First-principles data

At the BEEF-vdW on rev-vdW-DF2 geometries level, an ordered monolayer of the carboxylic acid C9H18O2 (R-COOH → RCOO* + H*, R = octyl, H* on a surface anion) on anatase-type TiO₂ with a clean exposed (101) plane (2-molecule cell, 5.17 molecules/nm²) (remark: this kind of calculation missed its lab check; such changes were mostly too negative) shows a Φ_coated − Φ_uncoated (step in E_vac at zero band bending) of -0.74 eV.
At the r²SCAN+rVV10 on rev-vdW-DF2 geometries level, an ordered monolayer of the amine C4H11N (R-NH2 → RNH2*, R = butyl) on bare Cu(110) (3.72 molecules per nm², 1 per cell) (remark: this kind of calculation missed its lab check; such changes were mostly too negative; a thicker slab binds a little more weakly) shows a work function change upon coating of -2.12 eV.
At the optB88-vdW on rev-vdW-DF2 geometries level, an ordered monolayer of the carboxylic acid C7HF5O2 (R-COOH → RCOO* + H*, R = pentafluorophenyl, H* on a surface anion) on adsorbate-free monoclinic HfO₂(1̄11) surface (3-molecule cell, 3.44 molecules/nm²) (remark: this kind of calculation missed its lab check; such changes were mostly too negative) shows a Φ_coated − Φ_uncoated (step in E_vac at zero band bending) of -0.36 eV.
At the rev-vdW-DF2 level, an ordered monolayer of the thiol C12H10S (R-SH → RS* + ½ H2, R = biphenyl-4-yl) on bare RuAl(110) (3.99 molecules per nm², 2 per cell) (remark: this kind of calculation missed its lab check; r2SCAN+rVV10's magnetism here may be an artefact; such changes were mostly too negative) shows a work function change upon coating of -1.24 eV.
According to optB88-vdW on rev-vdW-DF2 geometries, an ordered monolayer of the thiol C18H38S (R-SH → RS* + ½ H2, R = octadecyl) on pristine Al(111) (1-molecule cell, 4.84 molecules/nm²) (remark: this kind of calculation missed its lab check; such changes were mostly too negative; noisy by about 0.05 eV; a thicker slab binds a little more weakly) has a work function change upon coating of -0.78 eV.
According to rev-vdW-DF2, an ordered monolayer of the phosphonic acid C11H25O4P (R-PO(OH)2 → RPO3H* + ½ H2, R = 11-hydroxyundecyl) on bare Ni(111) (3.21 molecules per nm², 1 per cell) (remark: this kind of calculation missed its lab check; such changes were mostly too negative) has a work function change upon coating of -1.11 eV.
At the rev-vdW-DF2 level, an ordered monolayer of the phosphonic acid C11H25O4P (R-PO(OH)2 → RPO3H* + ½ H2, R = 11-hydroxyundecyl) on pristine Ta(110) (1-molecule cell, 4.35 molecules/nm²) (remark: this kind of calculation missed its lab check; such changes were mostly too negative) shows a work function change upon coating of -2.50 eV.
According to optB88-vdW on rev-vdW-DF2 geometries, an ordered monolayer of the amine C4H11N (R-NH2 → RNH2*, R = butyl) on pristine Re(0001) (1-molecule cell, 3.81 molecules/nm²) (remark: this kind of calculation missed its lab check; such changes were mostly too negative; noisy by about 0.05 eV) has a work function change upon coating of -2.67 eV.
According to r²SCAN+rVV10 on rev-vdW-DF2 geometries, an ordered monolayer of the thiol C6H6S (R-SH → RS* + ½ H2, R = phenyl) on adsorbate-free θ-phase TaN(0001) with Ta as the top layer (2-molecule cell, 4.48 molecules/nm²) (remark: this kind of calculation missed its lab check; such changes were mostly too negative; a ring has leant over, and binds through its carbons) has a work function change upon coating of -2.39 eV.
At the r²SCAN+rVV10 on rev-vdW-DF2 geometries level, an ordered monolayer of the aminosilane C10H17NSi (O-H* + R-SiMe2(NMe2) → O-SiMe2R* + HNMe2, R = phenyl) on 4H-SiC(0001) with one OH on every top-layer Si atom (2-molecule cell, 3.05 molecules/nm²) (remark: this kind of calculation missed its lab check; on the hexagonally stacked one of this polytype's two terraces; such changes were mostly too negative; the uncoated slab has two close forms, which differ in work function) shows a Φ_coated − Φ_uncoated (step in E_vac at zero band bending) of -0.33 eV.
At the rev-vdW-DF2 level, an ordered monolayer of the alkyne C8H6 (R-C≡CH → RCC* + ½ H2, R = phenyl) on pristine Au(111) (1-molecule cell, 3.43 molecules/nm²) (remark: this kind of calculation missed its lab check; such changes were mostly too negative; without the herringbone reconstruction) shows a work function change upon coating of -1.83 eV.
According to optB88-vdW on rev-vdW-DF2 geometries, an ordered monolayer of the aminosilane C22H49NSi (O-H* + R-SiMe2(NMe2) → O-SiMe2R* + HNMe2, R = octadecyl) on hydroxylated wurtzite ZnO(0001), with 5.6 bridging OH per nm² (1-molecule cell, 2.77 molecules/nm²) (remark: this kind of calculation missed its lab check; the polar slab has an unscreened field; such changes were mostly too negative) has a Φ_coated − Φ_uncoated (step in E_vac at zero band bending) of 0.76 eV.
According to r²SCAN+rVV10 on rev-vdW-DF2 geometries, an ordered monolayer of the phosphonic acid C7H9O3P (R-PO(OH)2 → RPO3H* + H*, R = benzyl, H* on a surface anion) on bare rutile SnO2(110) (4.66 molecules per nm², 2 per cell) (remark: this kind of calculation missed its lab check; sensitive to the slab's thickness; such changes were mostly too negative; not every molecule is bonded to the surface; a proton has passed between the heads, so the equation gives their average form; may be far off, as the layer closes the slab's gap) has a Φ_coated − Φ_uncoated (step in E_vac at zero band bending) of -0.91 eV.
At the BEEF-vdW on rev-vdW-DF2 geometries level, an ordered monolayer of the alkyne C12H5F17 (R-C≡CH → RCC* + ½ H2, R = 1H,1H,2H,2H-perfluorodecyl) on pristine Ir(111) (2-molecule cell, 3.14 molecules/nm²) (remark: this kind of calculation missed its lab check; such changes were mostly too negative) shows a work function change upon coating of -0.34 eV.
According to r²SCAN+rVV10 on rev-vdW-DF2 geometries, an ordered monolayer of the phosphonic acid C18H39O3P (R-PO(OH)2 → RPO3H* + ½ H2, R = octadecyl) on pristine Nb(110) (2-molecule cell, 3.72 molecules/nm²) (remark: this kind of calculation missed its lab check; such changes were mostly too negative) has a work function change upon coating of -2.16 eV.
According to BEEF-vdW on rev-vdW-DF2 geometries, an ordered monolayer of the carboxylic acid C12H25NO2 (R-COOH → RCOO* + ½ H2, R = 11-aminoundecyl) on pristine Rh(111) (1-molecule cell, 4.02 molecules/nm²) (remark: this kind of calculation missed its lab check; such changes were mostly too negative) has a work function change upon coating of -1.07 eV.
At the r²SCAN+rVV10 on rev-vdW-DF2 geometries level, an ordered monolayer of the alcohol C10H5F17O (R-OH → RO* + H*, R = 1H,1H,2H,2H-perfluorodecyl, H* on a surface anion) on bare MgO(100) surface (2-molecule cell, 3.25 molecules/nm²) (remark: this kind of calculation missed its lab check; such changes were mostly too negative; protons moved, so the layer isn't quite the equation's product) shows a Φ_coated − Φ_uncoated (step in E_vac at zero band bending) of 1.04 eV.
At the rev-vdW-DF2 level, an ordered monolayer of the phosphonic acid C12H27O3P (R-PO(OH)2 → RPO3H* + H*, R = dodecyl, H* on a surface anion) on uncoated rutile-phase GeO₂(110) (3-molecule cell, 4.2 molecules/nm²) (remark: this kind of calculation missed its lab check; sensitive to the slab's thickness; such changes were mostly too negative; not every molecule is bonded to the surface; a proton has passed between the heads, so the equation gives their average form) shows a Φ_coated − Φ_uncoated (step in E_vac at zero band bending) of -2.05 eV.
According to BEEF-vdW on rev-vdW-DF2 geometries, an ordered monolayer of the thiol C11H25NS (R-SH → RS* + ½ H2, R = 11-aminoundecyl) on pristine W(110) (1-molecule cell, 4.72 molecules/nm²) (remark: this kind of calculation missed its lab check; such changes were mostly too negative) has a work function change upon coating of -2.90 eV.
According to BEEF-vdW on rev-vdW-DF2 geometries, an ordered monolayer of C6H6O (R-OH → RO* + H*, R = phenyl, H* on a surface anion) on bare tetragonal SrTiO3(001), SrO-ended (1-molecule cell, 3.3 molecules/nm²) (remark: this kind of calculation missed its lab check; such changes were mostly too negative) has a Φ_coated − Φ_uncoated (step in E_vac at zero band bending) of 2.24 eV.
According to optB88-vdW on rev-vdW-DF2 geometries, an ordered monolayer of C6H6O (R-OH → RO* + H*, R = phenyl, H* on a surface anion) on bare AlN(101̄0) surface (2-molecule cell, 4.32 molecules/nm²) (remark: this kind of calculation missed its lab check; such changes were mostly too negative) has a Φ_coated − Φ_uncoated (step in E_vac at zero band bending) of -0.42 eV.
At the BEEF-vdW on rev-vdW-DF2 geometries level, an ordered monolayer of the amine C10H6F17N (R-NH2 → RNH2*, R = 1H,1H,2H,2H-perfluorodecyl) on bare GaN(10-10) (2.03 molecules per nm², 1 per cell) (remark: this kind of calculation missed its lab check; such changes were mostly too negative; protons moved, so the layer isn't quite the equation's product) shows a Φ_coated − Φ_uncoated (step in E_vac at zero band bending) of -0.23 eV.
At the rev-vdW-DF2 level, an ordered monolayer of the silanetriol C6H3F5O3Si (O-H* + R-Si(OH)3 → O-Si(OH)2R* + H2O, R = pentafluorophenyl) on OH-covered (0001) face of α-Al₂O₃ bearing 15.3 bridging OH groups per square nanometre (2-molecule cell, 3.41 molecules/nm²) (remark: this kind of calculation missed its lab check; such changes were mostly too negative; the silanes aren't cross-linked) shows a Φ_coated − Φ_uncoated (step in E_vac at zero band bending) of 1.84 eV.
At the r²SCAN+rVV10 on rev-vdW-DF2 geometries level, an ordered monolayer of the phosphonic acid C8H19O3P (R-PO(OH)2 → RPO3H* + ½ H2, R = octyl) on pristine Pd(111) (2-molecule cell, 4.36 molecules/nm²) (remark: this kind of calculation missed its lab check; r2SCAN+rVV10's magnetism here may be an artefact; such changes were mostly too negative) shows a work function change upon coating of -1.22 eV.